Simulation summary

With rev-vdW-DF2//r2SCAN+rVV10, we obtain for the reaction O-[C3H9Si]* + Ru(EtCp)2 → O-Ru(EtCp)* + [C3H9Si]EtCp (Ru(EtCp)2 = bis(ethylcyclopentadienyl)ruthenium) at a full inhibitor layer of (dimethylamino)trimethylsilane (bound by SiMe3(NMe2) + H* → SiC3H9* + C2H7N; 3.4 per nm²) on Si(100)-(2×1), with one OH and one H on each dimer, and every OH on the same side of the row (1.18 nm² cell) (remark: not checked against measurements; crowded by its periodic images; from a constrained structure, not a true saddle) a barrier height measured from the adsorbed state of 6.64 eV.
Calculations on the etch step (*O)2Si(OH)2 + HF(g) + HF(g) → (*O)2SiF(OH) + HF(g) + H2O(g) (HF replacing OH, with a second HF as the proton's relay) on α-quartz SiO2(0001) with 9.7 geminal silanols per nm² (1.44 nm² cell) with RPBE//r2SCAN+rVV10 (remark: r2SCAN+rVV10 missed its lab check on barriers) yield a barrier height measured from the adsorbed state of 0.83 eV, a transition state energy with respect to the separated reactants of 0.46 eV, an ETS − E_products(ads) of 1.36 eV and an overall barrier including desorption (largest rise from any state to a later one) of 0.83 eV.